Computed values

4H-SiC (P63mc), S on C's site next to interstitial N, 4H polytype, charge 0, spin 1/2, on the hexagonal site of C, about C1 symmetry, nucleus: N with 1 S at 1.59 Å and 2 Si at 1.71 to 1.73 Å, part of the defect, 3.07 Å from the atom with the most spin | r²SCAN on HSE06 geometries (remark: this charge is never the stable one; the sign means little, as η is near 1) | ¹⁴N nuclear quadrupole coupling constant: 3.42 MHz
gas-phase ligand-exchange TS for NbF5 + In(CH3)3 → Nb(CH3)F4 + In(CH3)2F, S = 0 pathway, step 2 of 2 | ωB97X-D3(BJ) | scissile Nb–F bond distance: 2.11 Å | Mayer bond order of the reaction's scissile Nb–F bond: 0.41 | scissile In–C bond distance: 2.97 Å | Mayer bond order of the reaction's scissile In–C bond: 0.10 | Nb–C separation for the bond created by the reaction: 2.21 Å | MBO(Nb–C) for the bond formed during the reaction: 1.01
interstitial F at the Σ3 (111)[1-10] symmetric tilt grain boundary in diamond-cubic Si, charge +1, one solute atom per 1.16 nm² | PBEsol (remark: not checked against measurements; no finite-size charge correction) | segregation energy at the most stable site, relative to an interstitial site in bulk Si (negative = favorable segregation): -0.05 eV
diamond (C), (Ge_C–Mg_C) defect complex, net magnetization 1 μB (q = +1), 0 μB (q = 0) | HSE06 (remark: it has rearranged away from the named sites; such energies were too low in their lab check) | photon energy of vertical emission on electron capture at charge +1, if radiative: 4.60 eV | vertical absorption energy for exciting an electron from the defect at charge 0 to the conduction band: 4.93 eV | photon energy of vertical emission on hole capture at charge 0, if radiative: 0.37 eV | vertical photoionisation energy for hole release from charge state +1: 0.69 eV
isolated slab with 8 metal-atom layers built from bulk antipolar Pbca Hf0.5Zr0.5O2 in the (201) orientation, indexed with a = 10.0 Å, b = 5.2 Å, c = 5.1 Å, alternating Hf/Zr layers, coverage of 6 H2O per 75 Å² surface cell on each side | PBEsol on r²SCAN+rVV10 geometries (remark: the same calculation in r2SCAN+rVV10 missed its lab check) | surface energy per unit area (mean of both faces, relative to the crystal and free H2O at 0 K): -0.2 J/m2 | ΔE_ads per H2O vs. the bare slab (exothermic if negative): -1.336 eV
tungsten oxide WO3 (P2_1/c), Se_O, Wyckoff position 4e, coordinated by 2 W at 1.97 Å on average | r²SCAN with HSE06 band edges (remark: a lower state may be missing; such peaks were too low in GaN) | free-to-bound emission peak (radiative hole capture, initial q = 0): 1.48 eV
ordered GeSe0.75S0.25 (P-1), Y_Ge, ordered alloy, Wyckoff site 2i with 1 S and 2 Se neighbors at an average distance of 2.53 Å, chemical potentials of the pure elements | HSE06 (remark: a hybrid suits this metal reservoir poorly; not checked against measurements) | formation energy (EF = Eg/2): -3.80 eV | equilibrium charge state for a mid-gap Fermi level: 1 e | formation energy in the +1 charge state with the Fermi level at the valence band maximum: -4.53 eV
WCl5/fluorinated rutile-SnO2(110) (F_t 4.7 nm⁻², F_br 4.7 nm⁻²), undissociated, 0.78 molecules/nm² | rev-vdW-DF2//r²SCAN+rVV10 (remark: not checked against measurements; a self-trapped state could be lower; the gap nearly closes, so it's sensitive to the cell and method; depends on the slab's thickness) | ΔE_ads (negative means binding): -1.77 eV